First-principles data

With PBEsol+SOC, we obtain for TaMn2Co3 [Cmmm] a net magnetic moment μ of 1.62 μB/atom.

With r2SCAN+rVV10, we obtain for a Mo-for-Cu substitution (Mo_Cu) in delafossite CuGaO2 (25% Mo) (remark: doubtful: the result may have an error that comes from the set-up or the analysis) a largest on-site spin moment of 2.397 μB.

Calculations on MgLaCuGa2 [I-4m2, tetragonal] with r2SCAN yield a DOS within ~0.2 eV of E_F of 0.425 states/eV per atom.

Calculations on the neutral He interstitial (He_i) in TiTaW14 [Cmmm, orthorhombic] (32-atom cell, from the pure elements) with r2SCAN yield a formation enthalpy of 4.93 eV.

Calculations on F substituting for O (next to 1 Hf and 2 Ti) in HfTi2GeO8 [Immm] (1 in 32) with HSE06 yield a substitution energy of -0.42 eV.

Calculations on LaRh6Ge3As [P-6m2, hexagonal] with rev-vdW-DF2 yield a DOS within ~0.4 eV of E_F of 0.407 states/eV per atom.

Calculations on W8Ge2GaSi13 [I4mm, tetragonal] (close pair) with r2SCAN+SOC yield a DOS within ~0.4 eV of E_F of 0.192 states/eV per atom.

With optB88-vdW, we obtain for Ge substituting for Al in C15 ScAl2 [Fd-3m] (1 in 16) a DOS within ~0.4 eV of E_F of 0.511 states/eV per atom.

With HSE06, we obtain for a neutral Se antisite on the Sn site (Se_Sn) (3-fold site) in Sn2Ge2SeTe3 [R3m, rhombohedral] (32-atom cell, from the pure elements) (remark: doubtful: it includes the strain energy of another functional's geometry) a formation enthalpy of 1.75 eV.

Calculations on a Ge-for-Ga substitution (Ge_Ga) in La3Ga4Cl [I4/mcm, tetragonal] (1 in 16) with r2SCAN yield a substitution energy of -0.13 eV.

Calculations on the (0001) surface of NbMo6 [R-3m] (6.4 Å film) with r2SCAN yield a work function Φ of 3.86 eV.

Calculations on the (100) facet of Ta2NbW5 [I4/mmm, tetragonal] (9.0 Å film) with HSE12s yield a work function Φ of 4.83 eV.

Calculations on Co2Ge [Pnma, orthorhombic] with r2SCAN yield a formation energy of -0.01 eV per atom.

Calculations on the (11-20) surface of TaNb2WC4 [R3m] (4.7 Å film) with HSE06 yield a DOS within ~0.2 eV of E_F of 0.424 states/eV per atom.

Calculations on the (100) surface of Mg2C3 [Pnnm] (13.2 Å film) with HSE06 yield a mean nearest-neighbour (NN) spacing of 1.653 Å, a geometric slab thickness excluding atomic radii of 12.39 Å and a shortest interatomic distance d_min of 1.283 Å.

With HSE06, we obtain for the (010) facet of ordered CdS0.5Te0.5 [Pmc2_1, orthorhombic] (15.0 Å film) a mean nearest-neighbour (NN) spacing of 2.620 Å, a geometric slab thickness excluding atomic radii of 13.16 Å and a shortest interatomic distance d_min of 2.562 Å.

With HSE06, we obtain for the (110) facet of Ir5CuAl4 [P4/mmm, tetragonal] (6.3 Å film) a work function Φ of 5.01 eV.

Calculations on YMnNiGe2 [I-4m2, tetragonal] with PBEsol+DMFT yield a largest lasting magnetic moment of any d shell in the paramagnetic regime of 2.991 μB and a maximum short-time (τ = 0) d-shell moment of 3.268 μB.

Calculations on LaIr2In2 [I4/mmm, tetragonal] with BEEF-vdW (remark: doubtful: it includes the strain energy of another functional's geometry) yield a formation energy of -0.42 eV per atom.

Calculations on a Te-for-S substitution (Te_S) (next to 3 Hf and 3 Sc) in Sc3HfC2S2 [P3m1, trigonal] (1 in 8) with r2SCAN+SOC yield a DOS within ~0.4 eV of E_F of 0.271 states/eV per atom.

With HSE06, we obtain for a neutral Pt vacancy (V_Pt) in YPt2Al [R-3m, rhombohedral] (32-atom cell, from the pure elements) (remark: doubtful: it includes the strain energy of another functional's geometry) a formation enthalpy of 1.80 eV.

Calculations on the (10-10) surface of Ge2Si [P-3m1] (3.4 Å film, hydrogen-capped) with PBEsol yield a conduction band minimum below the vacuum level of 2.87 eV.

With HSE06, we obtain for the (001) surface of Li2SnF6 [P42/mnm] (13.8 Å film) a mean nearest-neighbour (NN) spacing of 1.957 Å, a geometric slab thickness excluding atomic radii of 12.09 Å and a shortest interatomic distance d_min of 1.862 Å.

Calculations on Ti2Co3Ir3 [R-3m, rhombohedral] with optB88-vdW yield a mean atomic volume of 13.2 A^3/atom.

With r2SCAN+SOC, we obtain for the (110) facet of Nb3Rh [Fm-3m, cubic] (6.8 Å film) a work function Φ of 4.50 eV.

With optB88-vdW, we obtain for the (010) facet of Pd4Cu3In2 [C2/m, monoclinic] (8.1 Å film) (remark: doubtful: it includes the strain energy of another functional's geometry) a specific surface energy of 1.46 J/m².

Calculations on a nanosheet of H2Cd2O3 [P-3m1, trigonal] (2 layers) with HSE06+D3 yield a theoretical direct band gap of 2.313 eV.

With r2SCAN, we obtain for the (010) facet of Pt3Cu2In [Cmmm, orthorhombic] (18.1 Å film) a DOS within ~0.2 eV of E_F of 0.371 states/eV per atom.

Calculations on a neutral Ti vacancy (V_Ti) (15-fold site) in Ti10PtSb5 [I422, tetragonal] (32-atom cell) with r2SCAN yield an average outward displacement of the defect's nearest neighbors of 0.004 Å and a maximum atomic displacement in the host lattice of 0.174 Å.

Calculations on a neutral O vacancy (2-fold site) in PbTiO3 [P21/m] (30-atom cell, from the pure elements) with BEEF-vdW (remark: doubtful: it includes the strain energy of another functional's geometry) yield a formation enthalpy of 4.48 eV.

Calculations on Ag substituting for Rh in RhPdZnAl [P4mm] (1 in 8) with r2SCAN (remark: doubtful: the cell may not be fully relaxed) yield a DOS within ~0.4 eV of E_F of 0.347 states/eV per atom.

Calculations on Nb4Cr2RuPd [Pm, monoclinic] with rMS-RPBEl yield a net magnetic moment μ of 0.34 μB/atom.